Simulation summary

With DD-PBE0 on HSE06 geometries, we obtain for a defect pair of P at the Si position and Mg at the Si position in alpha-quartz silica (charge 0, spin 1/2, about C1 symmetry, nucleus: O with 1 Si at 1.56 Å and 1 Mg at 1.83 Å, 3.05 Å from the atom with the most spin) (remark: HSE06, which gave the structure, may spread the hole too far) an isotropic ¹⁷O hyperfine coupling a of -0.87 MHz, an axial ¹⁷O hyperfine coupling b (A∥ = a + 2b) of -1.85 MHz, a quadrupole coupling eQVzz/h of ¹⁷O of -2.62 MHz and a net spin on the atom (in its Voronoi cell) of 0.009 electrons.